Formula, Space group, System, Method, Result
CaNi4B, P6/mmm, element: H, r²SCAN, average binding energy Eb of H in the voids of the host lattice 0.50 eV atom⁻¹; volumetric swelling on hydrogen uptake 1.8 %; incorporated H content x (atoms/f.u.) 0.5; decomposition energy after filling with hydrogen (negative if stable) 14 meV atom⁻¹; magnitude of ΔV per incorporated H atom 2.7 Å³
CuAl2-type Zr2Rh, -, element: H, r²SCAN, average binding energy Eb of H in the voids of the host lattice 0.74 eV atom⁻¹; volumetric swelling on hydrogen uptake 1.1 %; incorporated H content x (atoms/f.u.) 0.5; decomposition energy after filling with hydrogen (negative if stable) 35 meV atom⁻¹; volume expansion per absorbed hydrogen atom 1.3 Å³
Hf2MnIr, Cmcm, element: H, r²SCAN, average binding energy Eb of H in the voids of the host lattice 0.29 eV atom⁻¹; volumetric swelling on hydrogen uptake 14.9 %; incorporated H content x (atoms/f.u.) 2; decomposition energy after filling with hydrogen (negative if stable) 118 meV atom⁻¹; magnitude of ΔV per incorporated H atom 4.9 Å³
LuCuIn, P-62m, element: H, r²SCAN, average binding energy Eb of H in the voids of the host lattice 0.62 eV atom⁻¹; volumetric swelling on hydrogen uptake 0.8 %; incorporated H content x (atoms/f.u.) 0.67; decomposition energy after filling with hydrogen (negative if stable) 6 meV atom⁻¹; magnitude of ΔV per incorporated H atom 0.7 Å³